Calculated properties

[RPBE on r2SCAN geometries] chlorinated monoclinic HfO2(-111), with 2.3 terminal Cl and 6.9 bridging Cl per nm², one impact of a neutral 25 eV Ar atom, incident along the normal, aimed at a point 0.1 Å from the middle of the widest gap between the top atoms, on a line that passes 0.14 Å from O 0.6 Å below the top and 1.89 Å from Hf 0.1 Å below the top, slab at 0 K, at the moment of the greatest force on the projectile (remark: not checked against measurements; one trajectory, not a mean): potential energy referenced to the undisturbed surface and a distant projectile = 13.35 eV